Computed values

Calculations on the reaction O-H* + Mo(PhEt)2 → O-Mo(PhEt)(PhEt·H)* (Mo(PhEt)2 = bis(ethylbenzene)molybdenum) on amorphous SiO2 surface bearing 4.1 OH groups per nm² (surface cell area 1.45 nm²) with rev-vdW-DF2//r2SCAN+rVV10 (remark: r2SCAN+rVV10 missed its lab check on barriers; a lower path may exist; an approximate top, which may be no true saddle; one patch of a glass that a learned potential made; the slab has a lower form) yield an activation energy from the adsorbed state of 1.02 eV and a transition-state level, with the zero of energy at the separated reactants of -0.05 eV. With PBE0-D3(BJ), we obtain for the gas-phase reaction AlHBr2 → AlBr + HBr (remark: the same calculation in ωB97M-V missed its lab check on main-group barriers) a ΔH‡(298 K), single step of 250.4 kJ/mol and a ΔS‡ at 298 K and 1 bar for one step of 11 J/(mol K). Calculations on a single W adatom at a densely packed step edge of Cu(100) with r2SCAN+rVV10 (remark: this method missed its lab check on barriers; the adatom is metastable, as it's lower once it enters or rearranges the surface; functionals disagree on its spin) yield a hopping activation energy on the upper side of the step, on the terrace of 0.567 eV, an E_a for hopping along the step foot of 0.416 eV, an activation energy for hopping down over the step edge, starting at the upper edge of 1.130 eV, an Ehrlich–Schwoebel barrier for hopping (step-descent saddle energy minus terrace saddle energy) of 0.660 eV, an E_ex for descent of the step (from the upper edge) of 0.365 eV and a step-edge (Ehrlich–Schwoebel) barrier for interlayer exchange, descent saddle minus terrace saddle of -0.104 eV. With RPBE, we obtain for a pseudomorphic V film on Co(0001) (remark: the same calculation in r2SCAN+rVV10 missed its lab check on wetting; a layer relaxed to another structure in this method) a burial energy per atom of the first monolayer, below the substrate's top layer of -0.30 eV. Calculations on the reaction O-H* + Hf(OtBu)4 → O-Hf(OtBu)3* + tBuOH (Hf(OtBu)4 = tetrakis(tert-butoxo)hafnium) at a full inhibitor layer of (dimethylamino)trimethylsilane (bound by SiMe3(NMe2) + H* → SiC3H9* + C2H7N; 2.5 per nm²) on amorphous HfO2 surface bearing 6.7 OH groups per nm² (surface cell area 1.19 nm²) with optB88-vdW//r2SCAN+rVV10 (remark: not checked against measurements; a surface atom is drawn up, over an unknown barrier; one patch of a glass that a learned potential made) yield a reaction energy before product desorption, relative to the separated reactants of -0.36 eV and an energy of the separated products relative to the separated reactants of 0.28 eV. With HSE06, we obtain for the Mo_{Ga} defect in GaN (minimum-energy configuration at every charge state) (remark: not checked against measurements) a (+3/+2) charge transition level above the VBM at -1.5% hydrostatic volume change of 0.787 eV, a (+3/+2) charge transition level above the VBM at +1.5% hydrostatic volume change of 0.876 eV, a defect level E(+3/+2) − E_v, (001) biaxial strain of -2% of 0.681 eV, a defect level E(+3/+2) − E_v, (001) biaxial strain of +2% of 0.847 eV, a (+3/+2) charge transition level above the VBM at -1% strain under uniaxial stress along [100], most favorable defect orientation of 0.759 eV and a (+3/+2) charge transition level above the VBM at +1% strain under uniaxial stress along [100], most favorable defect orientation of 0.814 eV. Calculations on one gallium atom incorporated in MnP-type RhSi at the rhodium lattice site 0.8 Å below the (011) surface terminated by silicon (lattice parameters b < a < c) with rev-vdW-DF2 (remark: this method missed its lab check on pure metals) yield a formation energy of substitutional Ga at the Rh site relative to GaH3(g) − 3/2 H2(g) and Rh(s) of -0.05 eV. With B2GP-PLYP-D3(BJ)//ωB97X-D3(BJ), we obtain for the gas-phase dissociative electron attachment e⁻ + SnH3(NCO) → SnH2(NCO)⁻ + H (remark: not checked against measurements) a thermochemical threshold E_th(0 K) of 0.40 eV. Calculations on the gas-phase dissociation MoO2Cl2(py)⁺ (rearranged) → MoO2Cl(py) + Cl⁺ (py: pyridine) with ωB97M-V//ωB97X-D3(BJ) (remark: not checked against measurements) yield a reaction energy for dissociation at 0 K of 6.99 eV. With PBEsol + Boltzmann transport with a constant relaxation time, we obtain for BaPdAs2 in Cmcm (geometry optimized at the r²SCAN level, axis convention c < a < b) (remark: the same calculation in r2SCAN missed its lab check on Hall coefficients for a constant mean free path; may not be converged; so anisotropic that a polycrystal's value can lie far from the mean) an ordinary Hall coefficient for B ∥ a and ω_cτ ≪ 1 at 295 K (R_H < 0 for electrons) of -4.67 ×10⁻¹⁰ m³/C, a weak-field ordinary Hall coefficient at 295 K with the magnetic field along the b axis of 0.966 ×10⁻¹⁰ m³/C, a low-field ordinary Hall coeff. (295 K, B ∥ c, n-type negative) of 8.40 ×10⁻¹⁰ m³/C and a low-field ordinary Hall constant at 295 K, averaged over field directions (positive if hole-like) of 1.57 ×10⁻¹⁰ m³/C. Calculations on Si-substituted anatase TiO2 (1 Si on Ti sites per 8 formula units) (Cm-symmetry film with -2% equibiaxial strain in the (101) plane) with r2SCAN+rVV10 (remark: not checked against measurements) yield a fractional contribution of oxygen to the valence band edge of 0.95, a fractional contribution of titanium to the valence band edge of 0.05 and a Ti character of the CBM of 0.97. Calculations on an O vacancy with added 2 H near the interface of amorphous HfO2 on amorphous InGa3Zn2O8 (1.4 Å into the amorphous InGa3Zn2O8 from interface 1) with HISS (remark: one site in one model; includes a wider rearrangement of the stack; a lower structure may be missing; the passivant doesn't stay bonded at the defect; not checked against measurements) yield an energy change on passivation, atoms exchanged with H2 molecules, Fermi level at midgap of amorphous InGa3Zn2O8 (negative if exothermic) of -5.08 eV.